First-principles data

* pyrite-type GeN2 in Pa-3, Ge and N on each other's sites, charge: 0: r²SCAN (remark: ends as another defect, in which an exchanged atom lies far from the site that it was given) antisite pair formation energy (nearby sites) 8.17 eV
* Mg7 Ru1 Y3 in P6$_{3}$/mmc, neutral V$_\text{Ru}$ defect, Ru-rich: r²SCAN ΔE$_{f}$ 1.4 eV
* Bi2CuSbO6 in P21/c, Si on Sb's site: HSE (remark: further charges may be stable) trap level E$_{t}$ − E$_{v}$ (−/0) 0.55 eV, trap depth E$_{c}$ − E$_{t}$ (−/0) 2.32 eV
* (11$\bar{1}$) quadruple perovskite BiMn$_{7}$O$_{12}$ surface in Cm, terminated by 2 O, with Mn$_{4}$O$_{2}$ beneath: r²SCAN electron work function 5.2 eV
* ordered AlSb$_{0.75}$As$_{0.25}$ in P$\bar{4}$3m, Co$_\text{Al}$ defect, defect formation energy minimized over growth conditions: r2SCAN+rVV10 with HSE06 band edges formation energy with the Fermi level at midgap 1.84 eV
* Hf1 O2 in Pca2$_{1}$, Y$_\text{Hf}$ defect: HSE (remark: shallow levels aren't counted) min. stable charge state -1 e
* Ag1 Cu1 Si1 Te4 Zn1 in I$\bar{4}$, Zn$_\text{Cu}$ defect, defect formation energy minimized over growth conditions: r2SCAN+rVV10 with HSE06 band edges (remark: further charges may be stable) formation energy with the Fermi level at midgap 0.61 eV
* CuPt-ordered In$_{0.5}$Ga$_{0.5}$Sb in R3m, neutral V$_\text{Sb}$ defect, 3a site (0, 0, 0.62), Sb-rich conditions: r2SCAN+rVV10 formation energy before geometry optimization 3.22 eV
* Rb2WS4 in Pnma, (101) surface, ending in Rb over 2 S and S, from the bulk band edges: r2SCAN+rVV10 electron affinity (EA) 3.0 eV
* (110) Ga12 Mn1 surface in Im$\bar{3}$m, terminated by a half layer of Ga, with 4 Ga beneath: r²SCAN scalar surface stress ½ Tr f (positive if tensile) 0.2 N/m
* ordered Mg$_{0.5}$Cd$_{0.5}$Se in R3m, V$_\text{Mg}$ defect: HSE (remark: further charges may be stable) trap level E$_{t}$ − E$_{v}$ (0/2+) 0.73 eV, trap depth E$_{c}$ − E$_{t}$ (0/2+) 1.58 eV, trap level E$_{t}$ − E$_{v}$ (2−/0) 0.91 eV, trap depth E$_{c}$ − E$_{t}$ (2−/0) 1.40 eV
* Ba2 O7 Si2 Zn1 in C2/c, K$_\text{Ba}$ defect: r2SCAN with HSE06 band edges (remark: further charges may be stable) luminescence band width at room temperature for capture of an electron by the defect with charge 0 0.68 eV
* 1:2 ordered perovskite Ba$_{3}$MgNb$_{2}$O$_{9}$, K$_\text{Ba}$ defect, 2d site at (1/3, 2/3, 0.33), at the chemical potential limit minimizing the defect formation energy: r2SCAN with HSE06 band edges formation energy E$_{f}$ of the defect with charge +1 for a Fermi level at the top of the valence band 1.26 eV, formation energy E$_{f}$ of the defect with charge -1 for a Fermi level at the top of the valence band 1.99 eV
* (001) ordered Mg$_{0.25}$Hg$_{0.5}$Cd$_{0.25}$Te surface in I$\bar{4}$2m, terminated by a half layer of Hg, with 2 Te beneath, from the bulk band edges: r2SCAN+rVV10 electron affinity (EA) 4.6 eV
* 3C-SiC in F$\bar{4}$3m, Zr$_\text{Si}$ defect, defect formation energy minimized over growth conditions: r2SCAN with HSE06 band edges formation energy with the Fermi level at midgap 3.51 eV
* (010) Ga1 La3 O6 surface in Cmc2$_{1}$, terminated by 2 O, with O beneath: r²SCAN energy of occupied surface states above the valence band maximum 0.48 eV, offset of the empty surface band minimum below the bulk CBM 0.35 eV, scalar surface stress ½ Tr f (positive if tensile) 1.8 N/m